Task: estimate the HISS result for C_O near the a-Al2O3/a-In3GaZn2O8 interface (d_int = 2.3 Å (in a-In3GaZn2O8, from interface #1)) (remark: one site in one model; the glass itself may hold the carrier; a nearby site is lower; a lower state of another sort isn't counted; includes a wider rearrangement of the stack; an unsure charge correction; the same calculation in HSE06 missed its lab check).
Answer: (+6/+4) charge transition level above the a-In3GaZn2O8 VBM 3.16 eV

Q: What does HISS give for Mg_In near the a-HfO2/a-In3GaZn2O8 interface (1.1 Å from interface 2 in a-In3GaZn2O8, coordinated by 6 O) (remark: one site in one model; involves a charge at which the stack's own anions bond to each other; not converged with the cell's size; the same calculation in HSE06 missed its lab check)?
A: The (+1/-1) charge transition level above the a-In3GaZn2O8 VBM is 1.90 eV.